*CH3CH2I → *C2H5 + *I on Rh(111) predosed with iodine to 5.0 atoms nm⁻², 1.01 nm² cell | optB88-vdW//rev-vdW-DF2 (remark: the same calculation in rev-vdW-DF2 missed its lab check on clean surfaces' barriers; any barrier to entering the layer is left out) | energy of the activated complex relative to the reactant in the gas phase 0.08 eV
reaction Ru(chd)(CO)3* → Ru(CO)3* + chd* on Ru(10-15) precovered with 5.9 NH per nm², 1.69 nm² cell, chd: 1,3-cyclohexadiene | r²SCAN+rVV10//rev-vdW-DF2 (remark: the same calculation in rev-vdW-DF2 missed its lab check on clean surfaces' barriers; the layer rearranges into a higher form than its reference, and a lower one may exist; the search may have missed a lower arrangement of the layer; DFT didn't follow the whole path) | energy of the activated complex relative to the reactant in the gas phase -1.82 eV
reaction Ir(EtCp)(chd)* → Ir(cyclo[C(CHCH3)CHCHCHCH])(chd)* + H* on Ir(211) precovered with 1.6 (EtCp) per nm², 1.82 nm² cell, chd: 1,3-cyclohexadiene | RPBE//rev-vdW-DF2 | energy of the activated complex relative to the reactant in the gas phase 2.50 eV
H-transfer step AlH3(N(CH3)3)* → AlH2(N(CH3)3)* + H* on Mo(110) carrying 10.7 preadsorbed F per nm², 1.12 nm² cell | rev-vdW-DF2 (remark: this method missed its lab check on clean surfaces' barriers; the layer has a lower arrangement that the search missed; the layer rearranges into a higher form than its reference, and a lower one may exist) | energy of the activated complex relative to the reactant in the gas phase -3.26 eV | difference in gas-referenced transition-state energy between the covered and clean surfaces (covered − clean) 0.19 eV
NbF5* → NbF4* + F* on I-precovered, Si-terminated NbSi2(10-12) (5.2 I/nm²), 1.53 nm² cell | r²SCAN+rVV10//rev-vdW-DF2 (remark: the same calculation in rev-vdW-DF2 missed its lab check on clean surfaces' barriers; any barrier to entering the layer is left out; the saddle is mainly another motion than the bond's breaking) | energy of the activated complex relative to the reactant in the gas phase -0.26 eV
H loss from SiH2I2* to give SiHI2* and H* on the Si-terminated (112) facet of tetragonal-phase MoSi2 already carrying 8.1 Cl adatoms per nm², 1.24 nm² cell | optB88-vdW//rev-vdW-DF2 (remark: the same calculation in rev-vdW-DF2 missed its lab check on clean surfaces' barriers; the layer has a lower arrangement that the search missed; the surface itself rearranges; the layer rearranges into a higher form than its reference, and a lower one may exist; may include a further rebuilding of the surface) | energy of the activated complex relative to the reactant in the gas phase 1.76 eV